DFT results

With r2SCAN, we obtain for MnPt14Ta [P4/mmm, no. 123] a formation energy per atom of -0.35 eV atom⁻¹.
With r2SCAN+U, we obtain for K2Fe(TeO4)2·2H2O [P-1, no. 2] a formation energy per atom of -1.33 eV atom⁻¹.
Calculations on CaCuO3Sr [C2/m, no. 12] with r2SCAN yield a formation energy per atom of -2.36 eV atom⁻¹.
Calculations on CaNiGe2O6 [P21/c] with r2SCAN+U yield a formation energy per atom of -2.14 eV atom⁻¹.
With r2SCAN, we obtain for AgAuLaMg [F-43m, no. 216] a formation energy per atom of -0.51 eV atom⁻¹.
Calculations on Bi2Cs2Gd2S [I4/mmm, no. 139] with r2SCAN+rVV10 yield a formation energy per atom of -1.23 eV atom⁻¹.
With r2SCAN+U+rVV10, we obtain for Br4Tl2V [Pbam, no. 55] a formation energy per atom of -1.04 eV atom⁻¹.
With r2SCAN, we obtain for AlPd5Sn [P4/mmm, no. 123] a formation energy per atom of -0.56 eV atom⁻¹.